According to DFT (r2SCAN), lanthanum palladium phosphide (LaPd2P2) [P4/nmm] has a Pd–P nearest-neighbor distance of 2.42 Å and a La–P nearest-neighbor distance of 3.20 Å.
According to DFT (r2SCAN), AgPd2F6 [P42/mnm] has a Pd–F nearest-neighbor distance of 2.05 Å and an Ag–F nearest-neighbor distance of 2.26 Å.
At the DFT (r2SCAN) level, the Fe-Zn compound FeZn2 [I4_1/amd] shows a Fe–Fe nearest-neighbor distance of 2.58 Å, a Fe–Zn nearest-neighbor distance of 2.59 Å and a Zn–Zn nearest-neighbor distance of 2.60 Å.
According to r2SCAN+rVV10, K2GeSeS2 [C2/m] has a Ge–S nearest-neighbor distance of 2.16 Å, a Ge–Se nearest-neighbor distance of 2.29 Å and a K–S nearest-neighbor distance of 3.09 Å.
According to r2SCAN+rVV10, rubidium mercury zinc chloride (Rb2HgZn2Cl6) [P-1] has a Zn–Cl nearest-neighbor distance of 2.22 Å, a Rb–Cl nearest-neighbor distance of 3.27 Å and a Hg–Zn nearest-neighbor distance of 3.39 Å.
According to DFT (r2SCAN), the Ba-Sr-Ca compound BaSr8Ca2 [C2/m] has a Sr–Ca nearest-neighbor distance of 3.86 Å, a Sr–Sr nearest-neighbor distance of 3.91 Å and a Ba–Sr nearest-neighbor distance of 4.28 Å.
At the DFT (r2SCAN) level, Ba2Ag2CuZnF14 [C2/c] shows a Cu–F nearest-neighbor distance of 1.89 Å, a Zn–F nearest-neighbor distance of 1.98 Å, an Ag–F nearest-neighbor distance of 2.06 Å and a Ba–F nearest-neighbor distance of 2.65 Å.
According to r2SCAN+rVV10, C9H13N5O5 [P2_1] has a H–O nearest-neighbor distance of 0.98 Å, a H–N nearest-neighbor distance of 1.01 Å, a C–H nearest-neighbor distance of 1.09 Å, a C–O nearest-neighbor distance of 1.22 Å, an O–N nearest-neighbor distance of 1.30 Å and a C–N nearest-neighbor distance of 1.32 Å.
According to DFT (r2SCAN), Mg6PdAg2 [P-3m1] has a Mg–Pd nearest-neighbor distance of 2.66 Å and a Mg–Ag nearest-neighbor distance of 2.79 Å.
At the DFT (r2SCAN) level, rubidium cadmium oxide (Rb2Cd3O4) [C2/c] shows a Cd–O nearest-neighbor distance of 2.15 Å and a Rb–O nearest-neighbor distance of 2.86 Å.
At the DFT (r2SCAN) level, ZnB4O7 (zinc tetraborate) [Cmcm] shows a B–O nearest-neighbor distance of 1.43 Å and a Zn–O nearest-neighbor distance of 2.02 Å.
At the DFT (r2SCAN) level, BaPuPt2As2 [P-3m1] shows a Pt–As nearest-neighbor distance of 2.50 Å, a Pu–Pt nearest-neighbor distance of 3.13 Å and a Ba–As nearest-neighbor distance of 3.45 Å.
According to DFT (r2SCAN), the Ba-In-Sn compound Ba3In6Sn5 [Pmmn] has an In–Sn nearest-neighbor distance of 2.92 Å, an In–In nearest-neighbor distance of 3.15 Å, a Ba–Sn nearest-neighbor distance of 3.65 Å and a Ba–In nearest-neighbor distance of 3.68 Å.
According to DFT (r2SCAN), the Sr-Mg-Pd compound Sr8MgPd2 [C2/m] has a Sr–Pd nearest-neighbor distance of 3.22 Å and a Sr–Mg nearest-neighbor distance of 3.63 Å.
According to DFT (r2SCAN), the Sc-Ru-Pt-Sn compound Sc4Ru2PtSn [R-3m] has a Sc–Pt nearest-neighbor distance of 2.74 Å, a Sc–Ru nearest-neighbor distance of 2.79 Å and a Sc–Sn nearest-neighbor distance of 2.90 Å.
According to DFT (r2SCAN), the La-Ni-Ir compound LaNiIr [Imma] has a Ni–Ni nearest-neighbor distance of 2.59 Å, a Ni–Ir nearest-neighbor distance of 2.65 Å and a La–Ni nearest-neighbor distance of 3.05 Å.